Within r²SCAN, the recoil ejection of SiCl3 from the surface of slab of Si(100)-(2×1) with each dimer atom capped by one H and HCl subsequently added at an areal density of 3.4 nm⁻² (surface-normal impulse toward the vacuum on all of SiCl₃, linked to the slab by 1 Si–Si bond, its Si located 1.19 Å below the uppermost atom, 1.18 nm² cell at 0 K) is found to have a length of its Si-Si bond to the surface (before the kick) of 2.35 Å, a mean Si-Cl bond length within the group (before the kick) of 2.05 Å and a net Bader (AIM) charge on the group in the pre-recoil state of -0.33 e.
Within r²SCAN, AlN (wurtzite), Mg content 8.33% and Hf content 8.33% of cation sites ((0001) monodomain film, in-plane biaxial strain -2%, a single quasi-random Al₄₀Mg₄Hf₄N₄₈ configuration) (remark: not checked against measurements) is found to have a piezoelectric tensor element e33 of 1.43 C/m², a piezoelectric tensor element e31 of -0.74 C/m², a piezoelectric tensor element e15 of -0.44 C/m² and an e31,f of -1.21 C/m².
Within HSE06 (relaxed in HSE06), O interstitial in amorphous In-Ga-Zn-O (In:Ga:Zn = 10:1:1) (at a site where it rests at charge 0 as a peroxide ion, with O bonded to In at 2.13 Å, In at 2.20 Å, and O bonded to In at 2.14 Å, In at 2.29 Å, In at 2.47 Å, Fermi level at the conduction band minimum, against ½O2) (remark: a learned potential made the glass; not checked against measurements, and a related check on crystals missed; one site in one model) is found to have a defect formation energy, q = 0 of 1.08 eV, a defect formation energy, q = -1 of 0.36 eV and a defect formation energy, q = -2 of -0.48 eV.
An In atom (bonded to 4 As at 2.62 Å; 2.2 Å into the In0.5Ga0.5As from the interface) in a stack of pseudomorphic In0.5Al0.5As on In0.5Ga0.5As(001) was studied in r²SCAN ΔSCF on HSE06 geometries (remark: atoms' shifts narrowly missed their lab check; one small model of the interface; the alloy is an ordered stand-in), where its In 3d binding energy shift relative to the average inside the In₀.₅Ga₀.₅As layer equals 0.03 eV.